Simulation summary

- reaction of a surface-bound acac ligand with one O adatom yielding surface-bound CH3C(O)CHC(CH2)O and OH on the (111) face of Pt, acac: acetylacetonate: harmonic transition-state theory on optB88-vdW//rev-vdW-DF2 (remark: the same calculation in rev-vdW-DF2 missed its lab check on barriers; the barrier may be too low, as DFT didn't follow the whole path) log10 of the forward reaction rate per site in s⁻¹ at unit coverages and 200 °C 4.3, log10 of the forward reaction rate per site in s⁻¹ at unit coverages and 300 °C 5.8, log10 of the forward reaction rate per site in s⁻¹ at unit coverages and 400 °C 6.9, log10 of the reverse rate coefficient in s⁻¹ per surface site at 300 °C, for unit coverages of the reacting species 3.7
- CH2C(O)CH2O* → CH2C(CH2)O* + O* on Cu(111): harmonic transition-state theory on r²SCAN+rVV10//rev-vdW-DF2 (remark: the same calculation in rev-vdW-DF2 missed its lab check on barriers) log10(kf/s⁻¹) at 200 °C 1.8, log10(kf/s⁻¹) at 300 °C 3.8, log10(kf/s⁻¹) at 400 °C 5.2, log10 of the reverse rate coefficient in s⁻¹ per surface site at 300 °C, for unit coverages of the reacting species 4.5
- CCOH* → CCO* + H* on Ru(0001): harmonic transition-state theory on RPBE//rev-vdW-DF2 log10(kf/s⁻¹) at 200 °C 3.6, log10(kf/s⁻¹) at 300 °C 5.3, log10(kf/s⁻¹) at 400 °C 6.5, log10 of the reverse rate coefficient in s⁻¹ per surface site at 300 °C, for unit coverages of the reacting species -3.1
- splitting of adsorbed SiClI2 into adsorbed SiI2 and one chlorine adatom on the silicon-terminated (10-11) plane of hexagonal MoSi2: harmonic transition-state theory on RPBE//rev-vdW-DF2 (remark: the surface itself rearranges) log10(kf/s⁻¹) at 200 °C 7.4, log10(kf/s⁻¹) at 300 °C 8.4, log10(kf/s⁻¹) at 400 °C 9.0, log10 of the reverse rate coefficient in s⁻¹ per surface site at 300 °C, for unit coverages of the reacting species 3.1
- Ir(111): Ir(CH3C(O)CC(CH3)O)(C2H4)2* -> Ir(C2H4)2* + CH3C(O)CC(CH3)O*: harmonic transition-state theory on r²SCAN+rVV10//rev-vdW-DF2 (remark: the same calculation in rev-vdW-DF2 missed its lab check on barriers; no saddle, as the path falls straight to the products) log10(kf/s⁻¹) at 200 °C 12.6, log10(kf/s⁻¹) at 300 °C 12.5, log10(kf/s⁻¹) at 400 °C 12.5, log10 of the reverse rate coefficient in s⁻¹ per surface site at 300 °C, for unit coverages of the reacting species 5.9
- elementary step BHOH* + * → BH* + OH* on Mo(111): harmonic transition-state theory on rev-vdW-DF2 (remark: this method missed its lab check on barriers) log10(kf/s⁻¹) at 200 °C 8.7, log10(kf/s⁻¹) at 300 °C 9.5, log10(kf/s⁻¹) at 400 °C 10.1, log10 of the reverse rate coefficient in s⁻¹ per surface site at 300 °C, for unit coverages of the reacting species 7.1
- CH3N(a) → CH2N(a) + H(a) on the Al-terminated (100) face of RuAl: harmonic transition-state theory on r²SCAN+rVV10//rev-vdW-DF2 (remark: the same calculation in rev-vdW-DF2 missed its lab check on barriers) log10(kf/s⁻¹) at 200 °C 6.4, log10(kf/s⁻¹) at 300 °C 7.5, log10(kf/s⁻¹) at 400 °C 8.3, log10 of the reverse rate coefficient in s⁻¹ per surface site at 300 °C, for unit coverages of the reacting species 10.7
- the reaction HCHO* → CH2* + O* on Ni/Si-terminated NiSi(010) (axes b < a < c): harmonic transition-state theory on rev-vdW-DF2 (remark: this method missed its lab check on barriers) log10(kf/s⁻¹) at 200 °C -0.5, log10(kf/s⁻¹) at 300 °C 1.9, log10(kf/s⁻¹) at 400 °C 3.5, log10 of the reverse rate coefficient in s⁻¹ per surface site at 300 °C, for unit coverages of the reacting species -7.1, base-10 logarithm of the reactive sticking coefficient at 300 °C 0.0